DFT results

Compound, Space group, System, Method, Refractive index at λ = 589 nm from the Bethe–Salpeter equation, observed
Ba2BiTaO6, C2/m, -, HSE06+BSE, 2.455, -
Ca2ZrO4, I4/mmm, -, G0W0+BSE, 2.006, -
CaBeAsH, P3m1, using the CaBePH cell parameters, HSE06+BSE, 3.408, -
BaIn2O4, P21/m, +1.6% biaxial strain in the (100) plane, HSE06+BSE, 2.101, -
Ba2GeO4, Ama2, -, HSE06+BSE, 1.938, "Ba2GeO4 (orthorhombic, Pnma): refractive index = 1.87 (at 589 nm, greatest principal value)"
monoclinic CaGe2O5, -, +5.4% [100]/[010] shear strain, HSE06+BSE, 1.949, -
GeFBr, C2/m, -, HSE06+BSE, 2.323, -
Al2Si2O7, P21/m, -, HSE06+BSE, 1.726, "Al2Si2O7 (high-pressure phase): refractive index = 1.757 (at 589 nm, mean index, synthesised above about 100 kbar, possible OH content)"
alpha-PbO2-type MgH2, -, -1.6% axial strain in the [010] direction, HSE06+BSE, 2.196, "unstrained MgH2 (P42/mnm): refractive index = 1.96 (at 589 nm, greatest principal value)"
Pb2Zr3O8, C2/m, biaxially strained by +0.5% in the (010) plane, HSE06+BSE, 2.299, -
Mg3SiS2F6, P-3m1, -, HSE06+BSE, 1.947, -
SrMg4O5, C2/m, -, HSE06+BSE, 1.865, -
davemaoite (CaSiO3), Pm-3m, -1.5% axial strain in the [001] direction, HSE06+BSE, 1.945, "unstrained CaSiO3 (pseudowollastonite): refractive index = 1.615 (at 589 nm, anisotropic crystal)"
BaSrSc4O8, P1, -, HSE06+BSE, 1.940, -
MgGaSiN3, Cc, -, HSE06+BSE, 2.231, -
ordered Ga0.5Al0.5N, P-3m1, -, HSE06+BSE, 2.351, -
CdZrO3, R-3, -, HSE06+BSE, 2.169, -
BeZn3Se4, P-43m, -1.5% axial strain in the [001] direction, HSE06+BSE, 2.839, -
Pb2Sc2O5, C2/m, -, HSE06+BSE, 2.553, -
LaYO3, P-6m2, -, HSE06+BSE, 1.931, -
wurtzite AlN, -, -, HSE06+BSE, 2.210, "refractive index = 2.11 (at 1550 nm, 300 K)"
wadsleyite (Mg2SiO4), -, biaxially strained by +3.6% in the (001) plane, HSE06+BSE, 1.751, "unstrained Mg2SiO4 (β, Imma): refractive index = 1.702 (polycrystal, at 589 nm, mean index, very fine-grained pseudo-isotropic sample)"
AuI, Cmcm, -, HSE06+BSE, 2.772, -
CdB2GeO6, R-3, -, HSE06+BSE, 1.879, -